{"compound": "MnU2N3", "space_group": "Immm", "method": "r²SCAN", "average Bader charge of Mn [e]": 0.89, "average Bader charge of U [e]": 2.00, "average Bader charge of N [e]": -1.63}
{"compound": "C4H10N12O8", "space_group": "C2/c", "method": "r2SCAN+rVV10", "average electron effective mass [mₑ]": 8.80}
{"compound": "Pb4Zn2Si3O11(SO4)", "space_group": "P21", "method": "r²SCAN", "V_zz at the S nucleus [×10²¹ V/m²]": -1.39, "(V_xx − V_yy)/V_zz at the S site": 0.45, "abs(C_Q) for S [MHz]": 2.33, "position of the highest-frequency peak in the sulfur NQR spectrum [MHz]": 1.20}
{"compound": "GdSbI6", "space_group": "C2", "method": "r2SCAN+rVV10", "average Bader charge of Gd [e]": 1.87, "average Bader charge of Sb [e]": 1.06, "average Bader charge of I [e]": -0.49}
{"compound": "LaIrPtSi2", "space_group": "P4/nmm", "method": "r²SCAN", "N(E_F) including spin-orbit coupling [per eV per atom]": 0.30, "spin-orbit-corrected cohesive energy E_coh [eV/atom]": 6.12}
{"compound": "Ta2SiTe4", "space_group": "P21/c", "method": "r2SCAN+rVV10", "computed smallest direct gap [eV]": 0.38, "computed fundamental gap including spin–orbit effects [eV]": 0.09}
{"compound": "CeNi9Si4", "space_group": "I4/mcm", "method": "r²SCAN", "mean atoms-in-molecules (AIM) basin volume for Ce [Å³]": 18.6, "mean atoms-in-molecules (AIM) basin volume for Ni [Å³]": 11.6, "mean atoms-in-molecules (AIM) basin volume for Si [Å³]": 11.8}
{"compound": "C12H16N6O20Zn", "space_group": "P-1", "method": "r2SCAN+rVV10", "E_above_hull [meV atom⁻¹]": 485, "cohesive energy [eV/atom]": 4.46, "density ρ [g/cm^3]": 2.04}
{"compound": "Ti2Zn5Al", "space_group": "Pbam", "method": "r²SCAN", "density of states at the Fermi energy [per eV per atom]": 0.48}
{"compound": "TiPd7Cu4", "space_group": "P-3m1", "method": "r²SCAN", "ε_1 at 633 nm": -11, "ε″(633 nm)": 29}
{"compound": "In3Ga", "space_group": "Imm2", "method": "r²SCAN", "average volume per atom [Å3/atom]": 24.6}
{"compound": "ErSF", "space_group": "P4/nmm", "method": "r²SCAN", "V_zz at the S nucleus [×10²¹ V/m²]": -2.65, "(V_xx − V_yy)/V_zz at the S site": 0.00, "abs(C_Q) for S [MHz]": 4.45, "position of the highest-frequency peak in the sulfur NQR spectrum [MHz]": 2.23, "V_zz at the F nucleus [×10²¹ V/m²]": 1.52, "(V_xx − V_yy)/V_zz at the F site": 0.00}